compound  space group  method  remark  energy of mixing from Ta3B4 and Nb3B4 in the Immm structure [meV/atom]
TaNb<sub>5</sub>B<sub>8</sub>  C2  r2SCAN+rVV10  doubtful: it includes the strain energy of another functional's geometry  -3.768